Computed values

We ran B3LYP-D4/C-PCM with 12 explicit outer waters on the water-solvated [Hf(C4H3O5)(OH)(H2O)3] complex (capped octahedral, singlet, ligand bound by 1 alcohol O and 2 carboxyl O; ligand, in any protonation state: L-malate) and found that its d_mean(Hf–O_alc) is 2.073 Å, its average Hf–O(carboxyl) bond length is 2.205 Å, its mean Hf–OH bond distance is 2.089 Å, its mean Hf–O(aqua) distance is 2.217 Å, its number of hydrogen bonds accepted from the solute by outer-shell water molecules is 6 and its number of solute–outer water hydrogen bonds with the solute as acceptor is 7. We ran RPBE//r²SCAN+rVV10 on the reaction Cl(surface) + HF(g) → F(surface) + HCl(g) on Ge(100) 2×1 with both atoms of every dimer bearing one Cl, and F in place of 1.6 Cl per nm² (1.28 nm² supercell) (remark: r2SCAN+rVV10 missed its lab check on metals) and found that its coverage-averaged reaction energy, 0 → this coverage is 0.25 eV and its incremental reaction energy, averaged from 0.8 per nm² up to this coverage is 0.22 eV. We ran HSE06+rVV10 on r²SCAN+rVV10 geometries on single Sr atom on free-standing ML 1H-MoTe2 with one empty Te column (remark: not checked against measurements; leaving the opening costs more) and found that its barrier to cross the sheet from its landing position is 0.53 eV and its activation energy for penetration of the sheet from its lowest-energy site is 2.33 eV. We ran binary-encounter-Bethe (BEB) theory on G0W0 levels//ωB97X-D3(BJ) on gaseous AlH2(PH3) (name: dihydrido(phosphine)aluminium) (remark: not checked against measurements) and found that its total electron-impact ionization cross section at 50 eV is 10.1 Å², its total electron-impact ionization cross section at 70 eV is 9.78 Å², its total electron-impact ionization cross section at 100 eV is 8.84 Å², its total electron-impact ionization cross section at 200 eV is 6.33 Å², its total electron-impact ionization cross section at 500 eV is 3.43 Å² and its total electron-impact ionization cross section at 1000 eV is 2.01 Å². When B trapped at a vacancy of Au in AuAl2 (Fm-3m) (B next to 8 Al) is calculated with r2SCAN (remark: not checked against measurements; the lowest interstitial has a host atom off its site, which may take a high barrier to reach), the ZPE-uncorrected E_bind(B_i–vacancy) with attraction taken as positive is 3.86 eV and the interstitial B–vacancy binding energy including zero-point energy (positive = attractive) is 3.86 eV. We ran HSE06 on r²SCAN geometries on an In atom (neighbours O at 2.13, 2.16, 2.19 and 2.20 Å; H at 1.83 Å; nearest metal Ga at 3.04 Å; 1.82 Å from the defect) at an O vacancy holding one H (charge -1; as H on metal; the missing O was bonded to 4 In; nearest metals In at 2.0 Å, In at 2.2 Å, In at 2.4 Å, In at 2.6 Å and Ga at 3.4 Å) in a-In-Ga-O (cation ratio In:Ga = 2:1) (remark: such values missed their lab check, which had only other elements; a learned potential made the glass; it may ionize in a larger cell; metals trap two of the electrons, and in HSE06 such forms are almost never as stable as charge +1; includes a lasting rearrangement of the glass) and found that its C_Q(¹¹⁵In) is -189 MHz and its η (EFG) is 0.88. When the decomposition of surface-bound O3 to surface-bound O2 and O on Ru(0001) already carrying 9.8 O adatoms per nm² (supercell area of 1.02 nm²) is calculated with harmonic transition-state theory on rev-vdW-DF2 (remark: this method missed its lab check on clean surfaces' barriers; any barrier to entering the layer is left out; no saddle was found on the path), the base-10 logarithm of the reaction probability per incident gas molecule at 300 °C, if not blocked by the layer is 0.0. When CH3CHOH adsorbed on Mo(110) precovered with 1.1 PhMe per nm² (supercell area of 1.75 nm²) is calculated with optB88-vdW//rev-vdW-DF2 (remark: the same calculation in rev-vdW-DF2 missed its lab check on clean surfaces; the clean surface's cell may differ in width), the change in adsorption energy relative to the clean surface (positive = weaker binding) is 0.06 eV. When the vapor-phase conversion of MoCl4 into MoH(GeH3)Cl4 via GeH4 oxidative addition is calculated with ωB97M-V//ωB97X-D3(BJ) (remark: this method missed its lab check on transition metals' reaction enthalpies), the reaction enthalpy ΔH_r (298 K) is 128.9 kJ mol⁻¹, the Δ_rG(100 °C, 1 bar) is 183.5 kJ mol⁻¹, the Δ_rG(200 °C, 1 bar) is 198.0 kJ mol⁻¹, the Δ_rG(300 °C, 1 bar) is 212.3 kJ mol⁻¹ and the Δ_rG(400 °C, 1 bar) is 226.3 kJ mol⁻¹. We ran PBEsol on HSE06 geometries on Al on Si's site next to Si on Hf's site in HfSiO4 (I41/amd) (charge -2, spin 1/2, about C1 symmetry, nucleus: Si with 3 O at 1.67 to 1.77 Å, part of the defect and with the most spin) (remark: the isotropic part lacks core polarization) and found that its Fermi-contact hyperfine coupling a for silicon-29 is -2277 MHz and its anisotropic ²⁹Si hyperfine constant b (A∥ = a + 2b) is -48.2 MHz. When a Te atom occupying an O lattice site (Te_O) in alpha-quartz SiO2 (charge +1, spin 1/2, about C1 symmetry, nucleus: O with 2 Si at 1.61 to 1.62 Å, 2.97 Å from the atom with the most spin) is calculated with HSE06, the isotropic ¹⁷O HFCC is -5.99 MHz, the anisotropic part b of the ¹⁷O hyperfine interaction (A∥ = a_iso + 2b) is -2.08 MHz, the electric quadrupole interaction constant eQV_zz/h of O-17 is -5.54 MHz, the quadrupole asymmetry parameter is 0.10, the net unpaired spin inside the atomic Voronoi polyhedron is 0.015 electrons and the s contribution to the site's PAW-sphere spin magnetisation is 0.001 electrons. We ran binary-encounter-Bethe (BEB) theory on G0W0 levels//ωB97X-D3(BJ) on gaseous GeCl3(NC4H8) (name: trichloro(pyrrolidino)germane) (remark: this method missed its lab check) and found that its peak value of the total electron ionisation cross-section Q_ion is 25.9 Å². When Si (Fd-3m) with V on 0.781% of the Si sites (3.9×10²⁰ cm⁻³) (periodic array of neutral dopants, at the undoped r2SCAN lattice, no spin-orbit coupling) is calculated with LAK on r²SCAN geometries (remark: not checked against measurements; its carriers are neither clearly free nor bound), the band velocity ratio to the undoped crystal, valence band, unfolded from the dopant superlattice, at the one-hole-per-dopant level is 0.64, the fraction of spectral weight preserved in the unfolded valence band at the energy that one hole per impurity atom would reach is 63 %, the atom-projected V fraction of the valence band at E_F for a hole density equal to the dopant density is 23 % and the share of the band on the replaced atom before doping, valence band, at the level that one hole per dopant would reach is 0.8 %. We ran LAK on r²SCAN geometries on an In atom (bonded to 5 O; 3.94 Å from the defect) at an O vacancy with one H 2.4 Å away (charge -1; as H on metal; the missing O was bonded to 1 Ga and 2 Zn; the metals nearest to the vacant site are Zn at 1.5 Å, Ga at 1.6 Å, Zn at 1.6 Å, Zn at 3.5 Å and Ga at 3.6 Å) in amorphous InGaZnO4 of low density (5.24 g/cm³) (remark: such values missed their lab check, which had only other elements; a learned potential made the glass; metals trap two of the electrons, and in HSE06 such forms are almost never as stable as charge +1) and found that its C_Q(¹¹⁵In) is -205 MHz. We ran r²SCAN+rVV10 on the reaction Zn-O + NH3 → Zn-NH2 + H-O of one molecule with one Zn-O bond in glassy ZnSnO3 (at one 1.92 Å bond picked for a low transition state, with the attacked Zn bonded to 4 O, and the leaving O to 2 Zn and 1 Sn at angles of 123° and 125° to the bond, at the transition state) (remark: a learned potential made the glass; other bonds change too; the attacked bond doesn't fully break) and found that its internuclear distance r between the attacked zinc and the leaving oxygen is 2.10 Å, its distance from the molecule-derived N to the attacked Zn site is 2.24 Å, its distance between the N of the molecule and the transferred H is 1.91 Å and its distance between the leaving O and the transferred H is 0.98 Å. We ran r2SCAN on the (10-11) surface of Zr (P63/mmc) (17.3 Å slab, relaxed in the 1×1 cell, cut between atomic planes 2.06 Å apart) (remark: r2SCAN probably overstates the clean faces' magnetism) and found that its work function is 3.96 eV. Experiment gives Zr (α, P63/mmc) a work function of 4.05 eV. When polar orthorhombic (Pca21) HfO2 with Y on 6.25% of the cation sites and compensating vacancies on 1.56% of the O sites ((001) film at +1% biaxial strain, one quasi-random Hf30Y2O63 cell, uniform polarization reversal with the polar and spacer layers swapping roles) is calculated with HSE06 on r²SCAN+rVV10 geometries (remark: not checked against measurements; may be too low, as this method's own top may lie elsewhere), the polarization switching barrier is 25.6 meV per formula unit. When adsorbed CH3Cl on Al-terminated Ni2Al3(10-11) is calculated with rev-vdW-DF2, the nearest-neighbour Cl_ads–Al_surf distance is 2.65 Å, the internal C-H bond length of the adsorbate is 1.09 Å and the internal C-Cl bond length of the adsorbate is 1.81 Å. When an O atom (bonded to 2 In and 1 Ga; to 1 In, 1 Ga and 1 Zn without the defect; 1.61 Å from the defect) at interstitial H (charge -1; as a hydroxyl; nearest metals Zn at 2.5 Å, Ga at 2.7 Å, Zn at 2.7 Å, In at 2.9 Å and In at 2.9 Å) in amorphous In-Ga-Zn oxide (In:Ga:Zn = 2:1:3) is calculated with HSE06 on r²SCAN geometries (remark: such values missed their lab check; a learned potential made the glass; it may ionize in a larger cell; metals trap two of the electrons, and in HSE06 such forms are almost never as stable as charge +1; includes a lasting rearrangement of the glass), the nuclear quadrupole coupling constant C_Q of ¹⁷O is -3.70 MHz. When a La atom occupying a Zr lattice site next to an Al atom occupying a Hf lattice site (La_Zr–Al_Hf) in HfZrO4 (Pc) (polar orthorhombic phase, Hf and Zr in alternate (001) planes, charge -1, spin 1/2, about C1 symmetry, nucleus: O with 1 Hf at 2.11 Å, 1 O at 2.11 Å and 2 Zr at 2.14 to 2.18 Å, 2.11 Å from the atom with the most spin) is calculated with HSE06 (remark: this charge is never the stable one), the PAW-sphere p spin population of the atom is 0.402 electrons. When an unsupported 3.15-nm-thick nanosheet with (100) faces, made of OsAl (Pm-3m) (conduction along [011] at 300 K, 21 layers of atoms, each face ending in aluminum) is calculated with r2SCAN (remark: not checked against measurements), the ballistic conductance per unit width at E − E_F = -0.2 eV is 51.6 G₀/nm, the ballistic conductance per unit width at E − E_F = -0.1 eV is 49.4 G₀/nm, the ballistic conductance per unit width at E − E_F = +0.1 eV is 43.7 G₀/nm and the ballistic conductance per unit width at E − E_F = +0.2 eV is 38.3 G₀/nm. We ran LAK on r²SCAN geometries on an O atom (bonded to 4 In; 3.96 Å from the defect) at interstitial H (charge -1; as a hydroxyl; nearest metals Zn at 2.4 Å, In at 2.6 Å, In at 2.9 Å, In at 3.0 Å and In at 3.0 Å) in a-In-Zn-O (cation ratio In:Zn = 5:1) (remark: such values missed their lab check; a learned potential made the glass; the structure isn't a minimum in HSE06; it may ionize in a larger cell; metals trap two of the electrons, and in HSE06 such forms are almost never as stable as charge +1; includes a lasting rearrangement of the glass) and found that its nuclear quadrupole coupling constant C_Q of ¹⁷O is 1.34 MHz. We ran harmonic transition-state theory on RPBE//rev-vdW-DF2 on the reaction O3* → O2* + O* on Ir(111) precovered with 5.8 O per nm² (1.03 nm² cell) (remark: any barrier to entering the layer is left out; no saddle was found on the path) and found that its base-10 logarithm of the reaction probability per incident gas molecule at 300 °C, if not blocked by the layer is 0.0. We ran r2SCAN on an In-site vacancy next to a F atom occupying an O lattice site (V_In–F_O) in bixbyite In2O3 (In site, CN = 6 (O), d_avg = 2.19 Å, M = 1 μB (q = +1), 0 μB (q = 0)) (remark: one charge is never the lowest (negative U); a lower electronic state was found; such values missed their lab check) and found that its reorganisation energy λ for q = +1, starting at the q = 0 equilibrium geometry is 0.99 eV, its Huang–Rhys factor for lattice relaxation after the charge-state change 0 → +1, evaluated in charge state +1 is 29, its effective phonon energy ħΩ in charge state +1, along the +1/0 configuration coordinate is 29 meV, its reorganisation energy λ for q = 0, starting at the q = +1 equilibrium geometry is 1.21 eV, its Huang–Rhys factor for lattice relaxation after the charge-state change +1 → 0, evaluated in charge state 0 is 37 and its effective phonon energy ħΩ in charge state 0, along the +1/0 configuration coordinate is 29 meV.